{"formula": "transition state of the gas-phase ligand exchange Ti(N(CH3)2)2Cl2 + Al(CH3)3 → Ti(N(CH3)2)(CH3)Cl2 + Al(N(CH3)2)(CH3)2", "case": "on the singlet surface", "xc": "ωB97X-D3(BJ)", "r(Al–N) for the bond being formed [Å]": 3.03, "Mayer bond order (MBO) of the Al–N bond being formed": 0.07}
{"formula": "TS2 structure on the Al–N cleavage pathway of AlCl₂(H₂O)-NHAl(OH)₂(H₂O) (a molecular model of AlN) reacting with HCl in water", "case": "3 further explicit waters, etchant at 1 mol/L, its parts already together, a path on which the metal first binds the new group; at this point: Al-N breaks", "xc": "B3LYP-D4/C-PCM", "Al–N distance to the leaving group [Å]": 3.020, "imaginary frequency magnitude [cm-1]": 112}